Calculated properties

compound  space group  case  method  remark  result
hafnium germanide Hf5Ge3  P6_3/mcm, no. 193  -  r2SCAN meta-GGA  -  ΔH_f -0.74 eV per atom
rock-salt ScS  -  -  r2SCAN meta-GGA  -  bulk modulus B 107 GPa
magnesium aluminum telluride Mg17AlTe18  P2/m, no. 10  Na atom occupying a Mg lattice site  derived from HSE06, and from the study of a defect (r2SCAN, against HSE06's band edges)  -  energy distance of the dopant acceptor level from the valence or conduction band edge, whichever is closer 1.02 eV
SrRh3O6  C2/m  -  r2SCAN meta-GGA  -  mean specific surface energy of the Wulff polyhedron 1.13 J m⁻²; largest {hkl} Wulff area fraction 39 %; flatness of the Wulff construction 1.43; elongation of the crystal's equilibrium form 1; Wulff crystal sphericity 0.88; energy of formation of a 5 nm nanocrystal -1.282 eV per atom
calcium cobalt nickel silicide CaCoNiSi2  I-4m2, no. 119  -  r2SCAN meta-GGA  the magnetic order is undecided  magnetization M 0.00 Bohr magnetons per atom
C2H6BPO3  P3, no. 143  -  r2SCAN+rVV10  -  mass per unit volume 1.53 g/cm^3; energy relative to competing phases 53 meV per atom; atomisation energy per atom 4.67 eV per atom
Zr2Ta2W3O2  I4/mmm  (110) surface  r2SCAN+rVV10  -  E_surf 2.92 J m⁻²
NaAg2O4  I41/a  -  r2SCAN meta-GGA  -  bulk modulus B 46 GPa
Hf2Ge2AsTe  P4mm  -  r2SCAN meta-GGA  -  volume per atom 19.8 Å³/atom
barium yttrium gold telluride BaYAuTe3  Cmcm, no. 63  -  the study of doping limits (r2SCAN+rVV10, against HSE06's band edges)  -  n-type doping limit (E_CBM − E_F) 0.73 eV
titanium platinum nitride Ti2Pt2N  P-3m1, no. 164  (0001) facet  r2SCAN meta-GGA  -  E_surf 1.11 J m⁻²
rubidium sodium gadolinium hydride Rb2NaGdH6  Fm-3m, no. 225  -  r2SCAN+rVV10  -  bulk modulus B 20 GPa
PbBiAl2O5F  P42/m  -  r2SCAN meta-GGA  -  G 36 GPa; modulus of elasticity in tension 90 GPa
scandium indium aluminum oxide ScInAl2O6  R3, no. 146  -  r2SCAN meta-GGA  -  magnetization M 0.00 Bohr magnetons per atom
indium aluminum phosphide InAlP2  Pmc2_1, no. 26  -  a search for surface states (r2SCAN)  may differ on a face or cut of like energy  calculated total in-gap energy width of surface states 0.11 eV; calculated intrusion of filled surface bands into the bulk gap 0.00 eV; calculated band gap narrowing due to unoccupied surface states 0.11 eV
Zn3As2O8  P2_1/c, no. 14  -  r2SCAN meta-GGA  -  ΔH_f -1.52 eV per atom
tellurantimony (Sb2Te3)  -  -  optB88-vdW  -  magnetization M 0.00 Bohr magnetons per atom
Cd2Sr6As2S5  R-3m, no. 166  -  r2SCAN+rVV10  -  bulk modulus B 54 GPa
Rh-Pd-Hg-Ga compound Rh2Pd2HgGa3  P4/mmm, no. 123  -  r2SCAN meta-GGA  -  G 45 GPa; modulus of elasticity in tension 122 GPa
RbNaH6N8O24  R3, no. 146  -  r2SCAN+D3  -  mass per unit volume 1.90 g/cm^3; energy relative to competing phases 20 meV per atom
titanium mercury lead boride Ti10Hg2PbB16  P3m1, no. 156  -  DFT (PBEsol)  -  mass per unit volume 6.97 g/cm^3; energy relative to competing phases 15 meV per atom; electronic DOS g(E_F) 0.22 per eV per atom
Cu6Hf16Y2La2Ca8BaTe13  P4/mmm, no. 123  -  r2SCAN meta-GGA  -  mass per unit volume 7.62 g/cm^3; atomisation energy per atom 4.97 eV per atom; electronic DOS g(E_F) 0.348 per eV per atom
rubidium scandium fluoride RbScF4  Cmcm, no. 63  -  r2SCAN meta-GGA  -  mass per unit volume 3.23 g/cm^3; atomisation energy per atom 5.26 eV per atom
hafnium titanium nitride HfTi2N3  C2/m, no. 12  (100) facet  r2SCAN meta-GGA  -  E_surf 1.30 J m⁻²